Y3Cu9Al2 (No. 71), (011) slab
functional: DFT-r2SCAN
specific surface energy: 1.35 J m-2